Computed values

According to PBEsol, Hf2ZrTiO8 [I-4] (+1.2% biaxial strain in the (100) plane) has a volume per atom of 11.0 Å3/atom.
At the LDA level, CsTlFBr [P4mm] shows a single-crystal elastic constant C11 of 25.29 GPa, a single-crystal elastic constant C12 of 14.43 GPa, a single-crystal elastic constant C13 of 15.09 GPa, a single-crystal elastic constant C33 of 25.33 GPa and a single-crystal elastic constant C44 of -0.17 GPa.
According to MS2, HfNbV$_2$O$_8$ [C2/m] (ferromagnetic (110) sheets with alternating magnetization) has a calculated band gap E$_g$ of 0.00 eV.
According to PBE, rock salt NbC has a lattice parameter along the a axis of 4.483 Å, a density of 7.736 g/cm3 and a mean distance to the closest neighbouring atom of 2.241 Å. In experiments on it, a = 4.47 Å (fcc, 298 K) and the density is 7780 kg/m³ (298 K).